First-principles data

| Crystal | Space group | System | Theory | Remark | Result |
|---|---|---|---|---|---|
| 3C-SiC | F-43m | Ir on Si's site, in its lowest form at each charge | hybrid DFT (HSE06) | not checked against measurements | transition level above the valence band top at a hydrostatic volume change of -1.5% (+1/0) 1.869 eV; transition level above the valence band top at a hydrostatic volume change of +1.5% (+1/0) 1.846 eV; transition level above the valence band top at -2% biaxial strain in the (001) plane in the most favourable orientation (+1/0) 1.675 eV; transition level above the valence band top at +2% biaxial strain in the (001) plane in the most favourable orientation (+1/0) 1.630 eV; transition level above the valence band top at -1% strain under uniaxial stress along [110] in the most favourable orientation (+1/0) 1.763 eV; transition level above the valence band top at +1% strain under uniaxial stress along [110] in the most favourable orientation (+1/0) 1.787 eV |
| cubic yttrium sesquioxide | - | Si atom occupying an Y lattice site (Si_Y), in its lowest form at each charge | hybrid DFT (HSE06) | not checked against measurements | transition level above the valence band top at a hydrostatic volume change of -1.5% (+1/-1) 4.772 eV; transition level above the valence band top at a hydrostatic volume change of +1.5% (+1/-1) 4.612 eV; transition level above the valence band top at -2% biaxial strain in the (001) plane in the most favourable orientation (+1/-1) 4.783 eV; transition level above the valence band top at +2% biaxial strain in the (001) plane in the most favourable orientation (+1/-1) 4.560 eV; transition level above the valence band top at -1% strain under uniaxial stress along [110] in the most favourable orientation (+1/-1) 4.672 eV; transition level above the valence band top at +1% strain under uniaxial stress along [110] in the most favourable orientation (+1/-1) 4.647 eV |
| β-gallium sesquioxide | #12 | missing Ga atom neighboring a missing O atom (v_Ga–v_O), in its lowest form at each charge | hybrid DFT (HSE06) | the supercell may bias an open shell's anisotropy; not checked against measurements | transition level above the valence band top at a hydrostatic volume change of -1.5% (0/-1) 1.919 eV; transition level above the valence band top at a hydrostatic volume change of +1.5% (0/-1) 1.831 eV; transition level above the valence band top at -2% biaxial strain in the (001) plane (0/-1) 1.827 eV; transition level above the valence band top at +2% biaxial strain in the (001) plane (0/-1) 1.748 eV; transition level above the valence band top at -1% strain under uniaxial stress along [100] (0/-1) 1.936 eV; transition level above the valence band top at +1% strain under uniaxial stress along [100] (0/-1) 1.810 eV |
| zircon (ZrSiO₄) | - | Y atom occupying a Zr lattice site (Y_Zr), in its lowest form at each charge | hybrid DFT (HSE06) | the supercell may bias an open shell's anisotropy; not checked against measurements | transition level above the valence band top at a hydrostatic volume change of -1.5% (+1/0) 0.065 eV; transition level above the valence band top at a hydrostatic volume change of +1.5% (+1/0) 0.089 eV; transition level above the valence band top at -2% biaxial strain in the (001) plane (+1/0) 0.056 eV; transition level above the valence band top at +2% biaxial strain in the (001) plane (+1/0) 0.116 eV; transition level above the valence band top at -1% strain under uniaxial stress along [100] in the most favourable orientation (+1/0) 0.073 eV; transition level above the valence band top at +1% strain under uniaxial stress along [100] in the most favourable orientation (+1/0) 0.095 eV |
| B1 magnesium monoxide | - | Au atom occupying a Mg lattice site (Au_Mg), in its lowest form at each charge | hybrid DFT (HSE06) | the spin is unsure; the supercell may bias an open shell's anisotropy; not checked against measurements | transition level above the valence band top at a hydrostatic volume change of -1.5% (+1/0) 2.454 eV; transition level above the valence band top at a hydrostatic volume change of +1.5% (+1/0) 2.370 eV; transition level above the valence band top at -2% biaxial strain in the (001) plane in the most favourable orientation (+1/0) 2.206 eV; transition level above the valence band top at +2% biaxial strain in the (001) plane in the most favourable orientation (+1/0) 2.176 eV; transition level above the valence band top at -1% strain under uniaxial stress along [110] in the most favourable orientation (+1/0) 2.344 eV; transition level above the valence band top at +1% strain under uniaxial stress along [110] in the most favourable orientation (+1/0) 2.319 eV |
| o-hafnium(IV) oxide | #29 | Ti atom occupying a Hf lattice site neighboring a missing O atom (Ti_Hf–v_O), in its lowest form at each charge | hybrid DFT (HSE06) | the supercell may bias an open shell's anisotropy; its two charges lie on unlike sites or axes; not checked against measurements | transition level above the valence band top at a hydrostatic volume change of -1.5% (+2/+1) 3.390 eV; transition level above the valence band top at a hydrostatic volume change of +1.5% (+2/+1) 3.324 eV; transition level above the valence band top at -2% biaxial strain in the (001) plane (+2/+1) 3.368 eV; transition level above the valence band top at +2% biaxial strain in the (001) plane (+2/+1) 3.333 eV; transition level above the valence band top at -1% strain under uniaxial stress along [100] (+2/+1) 3.348 eV; transition level above the valence band top at +1% strain under uniaxial stress along [100] (+2/+1) 3.367 eV |
| ordered Hf₀.₅Zr₀.₅O₂ | #7 | W atom occupying a Hf lattice site neighboring a missing Zr atom (W_Hf–v_Zr), an ordered alloy, in its lowest form at each charge | hybrid DFT (HSE06) | the supercell may bias an open shell's anisotropy; its two charges lie on unlike sites or axes; not checked against measurements | transition level above the valence band top at a hydrostatic volume change of -1.5% (-3/-4) 4.529 eV; transition level above the valence band top at a hydrostatic volume change of +1.5% (-3/-4) 4.453 eV; transition level above the valence band top at -2% biaxial strain in the (001) plane (-3/-4) 4.515 eV; transition level above the valence band top at +2% biaxial strain in the (001) plane (-3/-4) 4.525 eV; transition level above the valence band top at -1% strain under uniaxial stress along [100] (-3/-4) 4.453 eV; transition level above the valence band top at +1% strain under uniaxial stress along [100] (-3/-4) 4.517 eV |
| theta-aluminum(III) oxide | - | missing Al atom neighboring a missing O atom (v_Al–v_O), in its lowest form at each charge | hybrid DFT (HSE06) | the supercell may bias an open shell's anisotropy; not checked against measurements | transition level above the valence band top at a hydrostatic volume change of -1.5% (0/-1) 1.635 eV; transition level above the valence band top at a hydrostatic volume change of +1.5% (0/-1) 1.600 eV; transition level above the valence band top at -2% biaxial strain in the (001) plane (0/-1) 1.510 eV; transition level above the valence band top at +2% biaxial strain in the (001) plane (0/-1) 1.643 eV; transition level above the valence band top at -1% strain under uniaxial stress along [100] (0/-1) 1.672 eV; transition level above the valence band top at +1% strain under uniaxial stress along [100] (0/-1) 1.558 eV |
| alpha-quartz silicon(IV) oxide | #154 | As atom occupying a Si lattice site neighboring a F atom occupying an O lattice site (As_Si–F_O), in its lowest form at each charge | hybrid DFT (HSE06) | not checked against measurements | transition level above the valence band top at a hydrostatic volume change of -1.5% (0/-2) 6.971 eV; transition level above the valence band top at a hydrostatic volume change of +1.5% (0/-2) 7.006 eV; transition level above the valence band top at -2% biaxial strain in the (001) plane (0/-2) 6.955 eV; transition level above the valence band top at -1% strain under uniaxial stress along [100] in the most favourable orientation (0/-2) 6.982 eV; transition level above the valence band top at +1% strain under uniaxial stress along [100] in the most favourable orientation (0/-2) 6.966 eV |
| InGaZnO4 | P2/m | Li on Zn's site, with its cations ordered, in its lowest form at each charge | hybrid DFT (HSE06) | the supercell may bias an open shell's anisotropy; not checked against measurements | transition level above the valence band top at a hydrostatic volume change of -1.5% (+1/0) 0.178 eV; transition level above the valence band top at a hydrostatic volume change of +1.5% (+1/0) 0.278 eV; transition level above the valence band top at -2% biaxial strain in the (001) plane (+1/0) 0.257 eV; transition level above the valence band top at +2% biaxial strain in the (001) plane (+1/0) 0.182 eV; transition level above the valence band top at -1% strain under uniaxial stress along [100] (+1/0) 0.233 eV; transition level above the valence band top at +1% strain under uniaxial stress along [100] (+1/0) 0.223 eV |
| diamond cubic elemental silicon | - | Rh interstitial (Rhᵢ), in its lowest form at each charge | hybrid DFT (HSE06) | - | transition level above the valence band top at a hydrostatic volume change of -1.5% (0/-1) 0.586 eV; transition level above the valence band top at a hydrostatic volume change of +1.5% (0/-1) 0.567 eV; transition level above the valence band top at +2% biaxial strain in the (001) plane in the most favourable orientation (0/-1) 0.434 eV; transition level above the valence band top at -1% strain under uniaxial stress along [110] in the most favourable orientation (0/-1) 0.532 eV; transition level above the valence band top at +1% strain under uniaxial stress along [110] in the most favourable orientation (0/-1) 0.542 eV |
| wurtzite AlN | P63mc | O on N's site, in its lowest form at each charge | hybrid DFT (HSE06) | not checked against measurements | transition level above the valence band top at a hydrostatic volume change of -1.5% (+1/-1) 5.204 eV; transition level above the valence band top at a hydrostatic volume change of +1.5% (+1/-1) 5.087 eV; transition level above the valence band top at -2% biaxial strain in the (001) plane (+1/-1) 5.359 eV; transition level above the valence band top at +2% biaxial strain in the (001) plane (+1/-1) 4.866 eV; transition level above the valence band top at -1% strain under uniaxial stress along [100] in the most favourable orientation (+1/-1) 5.179 eV; transition level above the valence band top at +1% strain under uniaxial stress along [100] in the most favourable orientation (+1/-1) 5.088 eV |
| rutile SnO2 | P42/mnm | Ga on Sn's site, in its lowest form at each charge | hybrid DFT (HSE06) | the supercell may bias an open shell's anisotropy; not checked against measurements | transition level above the valence band top at a hydrostatic volume change of -1.5% (+1/0) 0.338 eV; transition level above the valence band top at a hydrostatic volume change of +1.5% (+1/0) 0.394 eV; transition level above the valence band top at -2% biaxial strain in the (001) plane (+1/0) 0.338 eV; transition level above the valence band top at +2% biaxial strain in the (001) plane (+1/0) 0.402 eV; transition level above the valence band top at -1% strain under uniaxial stress along [100] (+1/0) 0.367 eV; transition level above the valence band top at +1% strain under uniaxial stress along [100] (+1/0) 0.371 eV |
| ZB gallium monoarsenide | - | C atom occupying an As lattice site neighboring a missing As atom (C_As–v_As), in its lowest form at each charge | hybrid DFT (HSE06) | the pair may not be bound | transition level above the valence band top at a hydrostatic volume change of -1.5% (0/-2) 1.091 eV; transition level above the valence band top at -2% biaxial strain in the (001) plane in the most favourable orientation (0/-2) 0.866 eV; transition level above the valence band top at -1% strain under uniaxial stress along [110] in the most favourable orientation (0/-2) 1.061 eV; transition level above the valence band top at +1% strain under uniaxial stress along [110] in the most favourable orientation (0/-2) 1.121 eV |
| hexagonal lanthanum sesquioxide | #164 | F atom occupying an O lattice site (F_O), in its lowest form at each charge | hybrid DFT (HSE06) | unreliable, as a carrier is only weakly bound; its two charges lie on unlike sites or axes; not checked against measurements | transition level above the valence band top at a hydrostatic volume change of -1.5% (+1/-1) 5.062 eV; transition level above the valence band top at a hydrostatic volume change of +1.5% (+1/-1) 5.015 eV; transition level above the valence band top at -2% biaxial strain in the (001) plane (+1/-1) 5.071 eV; transition level above the valence band top at +2% biaxial strain in the (001) plane (+1/-1) 4.879 eV; transition level above the valence band top at -1% strain under uniaxial stress along [100] in the most favourable orientation (+1/-1) 5.011 eV; transition level above the valence band top at +1% strain under uniaxial stress along [100] in the most favourable orientation (+1/-1) 5.016 eV |
| cubic diindium trioxide | - | Pd atom occupying an In lattice site (Pd_In), in its lowest form at each charge | hybrid DFT (HSE06) | the supercell may bias an open shell's anisotropy; not checked against measurements | transition level above the valence band top at a hydrostatic volume change of -1.5% (+1/0) 2.332 eV; transition level above the valence band top at a hydrostatic volume change of +1.5% (+1/0) 2.238 eV; transition level above the valence band top at -2% biaxial strain in the (001) plane in the most favourable orientation (+1/0) 2.273 eV; transition level above the valence band top at +2% biaxial strain in the (001) plane in the most favourable orientation (+1/0) 2.117 eV; transition level above the valence band top at -1% strain under uniaxial stress along [110] in the most favourable orientation (+1/0) 2.265 eV; transition level above the valence band top at +1% strain under uniaxial stress along [110] in the most favourable orientation (+1/0) 2.255 eV |
| cuprite red copper oxide | - | H interstitial (Hᵢ), in its lowest form at each charge | hybrid DFT (HSE06) | the supercell may bias an open shell's anisotropy; not checked against measurements | transition level above the valence band top at a hydrostatic volume change of -1.5% (+1/0) 0.715 eV; transition level above the valence band top at a hydrostatic volume change of +1.5% (+1/0) 0.871 eV; transition level above the valence band top at -2% biaxial strain in the (001) plane in the most favourable orientation (+1/0) 0.651 eV; transition level above the valence band top at +2% biaxial strain in the (001) plane in the most favourable orientation (+1/0) 0.733 eV; transition level above the valence band top at -1% strain under uniaxial stress along [110] in the most favourable orientation (+1/0) 0.750 eV; transition level above the valence band top at +1% strain under uniaxial stress along [110] in the most favourable orientation (+1/0) 0.774 eV |
| wurtzite gallium mononitride | - | Ge atom occupying a Ga lattice site neighboring the F interstitial (Ge_Ga–Fᵢ), in its lowest form at each charge | hybrid DFT (HSE06) | the pair may not be bound; not checked against measurements | transition level above the valence band top at a hydrostatic volume change of -1.5% (+2/0) 0.170 eV; transition level above the valence band top at a hydrostatic volume change of +1.5% (+2/0) 0.263 eV; transition level above the valence band top at -2% biaxial strain in the (001) plane (+2/0) 0.204 eV; transition level above the valence band top at +2% biaxial strain in the (001) plane (+2/0) 0.112 eV; transition level above the valence band top at -1% strain under uniaxial stress along [100] in the most favourable orientation (+2/0) 0.182 eV; transition level above the valence band top at +1% strain under uniaxial stress along [100] in the most favourable orientation (+2/0) 0.191 eV |
| C | Fd-3m | Ni on C's site, in its lowest form at each charge | hybrid DFT (HSE06) | the spin is unsure; a doubtful electronic state | transition level above the valence band top at a hydrostatic volume change of -1.5% (0/-1) 2.624 eV; transition level above the valence band top at a hydrostatic volume change of +1.5% (0/-1) 2.553 eV; transition level above the valence band top at -2% biaxial strain in the (001) plane in the most favourable orientation (0/-1) 2.617 eV; transition level above the valence band top at +2% biaxial strain in the (001) plane in the most favourable orientation (0/-1) 2.439 eV; transition level above the valence band top at -1% strain under uniaxial stress along [110] in the most favourable orientation (0/-1) 2.631 eV; transition level above the valence band top at +1% strain under uniaxial stress along [110] in the most favourable orientation (0/-1) 2.553 eV |
| β-trisilicon tetranitride | - | Mg atom occupying a Si lattice site neighboring the O interstitial (Mg_Si–Oᵢ), in its lowest form at each charge | hybrid DFT (HSE06) | the supercell may bias an open shell's anisotropy; not checked against measurements | transition level above the valence band top at a hydrostatic volume change of -1.5% (-1/-2) 1.666 eV; transition level above the valence band top at a hydrostatic volume change of +1.5% (-1/-2) 1.715 eV; transition level above the valence band top at -2% biaxial strain in the (001) plane (-1/-2) 1.514 eV; transition level above the valence band top at +2% biaxial strain in the (001) plane (-1/-2) 1.866 eV; transition level above the valence band top at -1% strain under uniaxial stress along [100] in the most favourable orientation (-1/-2) 1.603 eV; transition level above the valence band top at +1% strain under uniaxial stress along [100] in the most favourable orientation (-1/-2) 1.657 eV |
| monoclinic ZrO2 | P21/c | interstitial H next to interstitial O, in its lowest form at each charge | hybrid DFT (HSE06) | not checked against measurements | transition level above the valence band top at a hydrostatic volume change of -1.5% (+1/-1) 2.114 eV; transition level above the valence band top at a hydrostatic volume change of +1.5% (+1/-1) 2.105 eV; transition level above the valence band top at -2% biaxial strain in the (001) plane (+1/-1) 2.119 eV; transition level above the valence band top at +2% biaxial strain in the (001) plane (+1/-1) 2.124 eV; transition level above the valence band top at -1% strain under uniaxial stress along [100] (+1/-1) 2.111 eV; transition level above the valence band top at +1% strain under uniaxial stress along [100] (+1/-1) 2.089 eV |
| Si₂N₂O (disilicon dinitride oxide) | #36 | Mn atom occupying a Si lattice site (Mn_Si), in its lowest form at each charge | hybrid DFT (HSE06) | the supercell may bias an open shell's anisotropy; not checked against measurements | transition level above the valence band top at a hydrostatic volume change of -1.5% (0/-1) 2.191 eV; transition level above the valence band top at a hydrostatic volume change of +1.5% (0/-1) 2.027 eV; transition level above the valence band top at -2% biaxial strain in the (001) plane (0/-1) 2.357 eV; transition level above the valence band top at +2% biaxial strain in the (001) plane (0/-1) 1.966 eV; transition level above the valence band top at -1% strain under uniaxial stress along [100] (0/-1) 2.133 eV; transition level above the valence band top at +1% strain under uniaxial stress along [100] (0/-1) 2.083 eV |
| diamond-cubic Ge | Fd-3m | interstitial F next to interstitial O, in its lowest form at each charge | hybrid DFT (HSE06) | - | transition level above the valence band top at a hydrostatic volume change of -1.5% (+1/-1) 0.169 eV; transition level above the valence band top at a hydrostatic volume change of +1.5% (+1/-1) 0.232 eV; transition level above the valence band top at -2% biaxial strain in the (001) plane in the most favourable orientation (+1/-1) 0.053 eV; transition level above the valence band top at +2% biaxial strain in the (001) plane in the most favourable orientation (+1/-1) 0.079 eV; transition level above the valence band top at -1% strain under uniaxial stress along [110] in the most favourable orientation (+1/-1) 0.120 eV; transition level above the valence band top at +1% strain under uniaxial stress along [110] in the most favourable orientation (+1/-1) 0.169 eV |
| zincblende Si₀.₅Ge₀.₅ | #216 | Co atom occupying a Si lattice site (Co_Si), an ordered alloy, in its lowest form at each charge | hybrid DFT (HSE06) | not checked against measurements | transition level above the valence band top at a hydrostatic volume change of -1.5% (0/-1) 0.338 eV; transition level above the valence band top at a hydrostatic volume change of +1.5% (0/-1) 0.320 eV; transition level above the valence band top at -2% biaxial strain in the (001) plane in the most favourable orientation (0/-1) 0.347 eV; transition level above the valence band top at +2% biaxial strain in the (001) plane in the most favourable orientation (0/-1) 0.095 eV; transition level above the valence band top at -1% strain under uniaxial stress along [110] in the most favourable orientation (0/-1) 0.238 eV |